Computed values

With MS-B86bl, we obtain for TlAsF6 (R-3) a formation energy per atom of -2.0 eV per atom.